Within DFT (r2SCAN), Ba₅Te₃I₄ [C2/m] is found to have a ρ_calc of 4.58 g/cm3, a decomposition energy (negative if stable) of 81 meV atom⁻¹ and an E_coh per atom of 3.85 eV atom⁻¹.
NaLiMg₂F₆ [Pmc2₁] was studied in DFT (r2SCAN), where its calculated band gap E_g equals 8.11 eV.
Within r2SCAN+U, SrCo₃O₆ [C222₁] is found to have an E_f of -1.62 eV atom⁻¹.
B2 VMn was studied in r2SCAN+rVV10, where its E_f equals -0.23 eV atom⁻¹.